Calculated properties

With DFT-LDA, we obtain for a neutral Te vacancy (next to 1 Bi and 2 Sb) in a sheet of BiSbTe3 (20-atom cell) a VBM depth below vacuum of 4.90 eV.